La<sub>2</sub>ScTaO<sub>7</sub> (space group Cmmm, No. 65) was studied in DFT (PBE), where its ΔH<sub>f</sub> equals -3.2 eV/atom.
Within PET-OMat-S (machine-learned potential), Nd2SbO2 (space group I4/mmm) is found to have an atomic volume of 22 A^3/atom.
CdSiCS (space group P3m1, No. 156) (uniaxial [0001] strain of -1.5%, laterally clamped) was studied in SevenNet-0 (machine-learned potential), where its wavenumber of the lowest-lying optical phonon at the Brillouin zone centre (negative if imaginary) equals 94.86 1/cm.
NbW<sub>3</sub>S<sub>3</sub>Se<sub>5</sub> (space group Cm, No. 8) (uniaxial [001] strain of -1.5%, laterally clamped) was studied in GFN1-xTB (tight binding), where its mean density of states in a window of roughly ±0.4 eV centred on E<sub>F</sub> equals 0.305 states/eV per atom, its elastic strain energy equals 2.060 meV/atom and its uniaxial stress σ (positive in tension) equals -2.547 GPa.
GaInO<sub>3</sub> (space group R32, No. 155) was studied in DFT (PBEsol), where its calculated density equals 6.886 g/cc, its average nearest-neighbor distance equals 2.031 angstrom, its a-axis length equals 5.284 angstrom, its cell parameter along the c axis equals 13.92 angstrom and its average of the 6 shortest interatomic distances from the Ga site equals 2.028 angstrom.
fcc platinum was studied in DFT (PBE), where its calculated density equals 20.80 g/cc, its average nearest-neighbor distance equals 2.803 angstrom, its a-axis length equals 3.964 angstrom and its average of the 12 shortest interatomic distances from the Pt site equals 2.803 angstrom. Experiment gives it a density of 21.45 g/cm³ (pure) and a = 3.923 Å (face-centered cubic).
Within DFT (PBE), PZT 50/50 (space group Amm2, No. 38) (remark: doubtful: the result may have an error that comes from the set-up or the analysis) is found to have a conduction-band effective mass of 0.52 m_e.
HfVN<sub>2</sub> (space group P4/mmm, No. 123) (spin-paired calculation) was studied in DFT (PBEsol), where its mean density of states in a window of roughly ±0.4 eV centred on E<sub>F</sub> equals 0.722 states/eV per atom and its energy difference E − E<sub>FM</sub> (reference initialized as FM) equals 12.51 meV per V atom.
Within DFT (PBEsol), LuFe<sub>6</sub>Ge<sub>3</sub>Si<sub>3</sub> (space group P-6m2, No. 187) (+2.4% uniaxial strain parallel to [0001]) is found to have a mean density of states in a window of roughly ±0.4 eV centred on E<sub>F</sub> of 0.779 states/eV per atom, a DOS spin polarization near E<sub>F</sub> of -41.44 %, a largest single-site spin moment (m<sub>max</sub>) of 1.350 Bohr magnetons and a uniaxial stress σ (positive in tension) of 6.962 GPa.
PbGe<sub>2</sub>SiO<sub>8</sub> (space group C2, No. 5) was studied in DFT (PBEsol), where its atomic volume equals 15 A^3/atom.
Within DFT (PBEsol), Ba<sub>2</sub>ZrTiO<sub>6</sub> (space group Pmm2, No. 25) (pressure: 2 GPa) is found to have an atomic volume of 14 A^3/atom.
BaNi<sub>3</sub>Mn<sub>4</sub>O<sub>12</sub> (space group R-3, No. 148) was studied in PBE+U, where its ΔH<sub>f</sub> equals -1.7 eV/atom.